Pd₂AuIn intermetallic (space group P4/mmm) was studied in r2SCAN+SOC, where its density of states within about 0.2 eV of the Fermi level equals 0.175 states/eV per atom.
Ag2SiS3 (space group Cmc21) was studied in PET-OMat-S (machine-learned potential), where its bulk modulus equals 53 GPa.
Within LDA (VWN), chromium niobium carbide (CrNbC₂) (space group Pmm2) is found to have a density of states within about 0.2 eV of the Fermi level of 0.798 states/eV per atom and a mean Fermi velocity of 2.599 10⁵ m/s.
Within DFT (LDA), CdSbP (space group C2) (+1% uniaxial strain along [100]) (remark: without LO-TO splitting) is found to have a top optical phonon of 422 cm-1.